rev-vdW-DF2 run on reaction of adsorbed MoO2Cl2 with adsorbed Al to give adsorbed MoO2Cl and adsorbed AlCl on Mo(110) pre-covered with 14.3 Al atoms per nm², supercell area of 1.12 nm² (remark: the barrier may be too low, as DFT didn't follow the whole path) finished: transition-state Mo–Cl bond length for the bond being broken = 2.36 Å, length of the forming Cl-Al bond in the transition state = 3.40 Å, ν_imag of the transition state (magnitude, slab frozen) = 51 cm^-1, total net Bader charge of the adsorbed species in the TS geometry = -3.26 e, zero-point vibrational energy correction to the forward reaction barrier = -0.01 eV
rev-vdW-DF2 run on elementary step MoCl4* → MoCl3* + Cl* on the Si termination of Mo3Si(110) at 5.9 nm⁻² I precoverage, supercell area of 1.35 nm² finished: transition-state Mo–Cl bond length for the bond being broken = 3.32 Å, ν_imag of the transition state (magnitude, slab frozen) = 28 cm^-1, total net Bader charge of the adsorbed species in the TS geometry = -0.53 e, zero-point vibrational energy correction to the forward reaction barrier = 0.00 eV